HF-modified H-Si(111) (originally one H on each top Si, 0.9 HF/nm² added), recoil ejection of SiF from the surface, COM kick to SiF along the outward normal, E_recoil = 9.024 eV, 3 Si-Si bonds to slab, group's Si at depth 1.63 Å from topmost atom, A_cell = 1.15 nm², T = 0 K, one run
functional: r2SCAN molecular dynamics
largest slab-atom displacement at the moment the ejected SiF comes clear: 0.57 Å